First-principles data

rev-vdW-DF2 run on Al(CH2CHCH2)(N(CH3)2)* on mixed Al/Ir-terminated IrAl(110) finished: minimum adsorbate–surface Al–Ir distance = 2.47 Å, shortest bond from adsorbate Al to surface Al = 2.71 Å, minimum adsorbate–surface C–Ir distance = 2.19 Å, minimum adsorbate–surface N–Al distance = 2.12 Å, maximum C-C bond length within the adsorbate = 1.52 Å, intramolecular Al–C bond length of the adsorbed species = 2.07 Å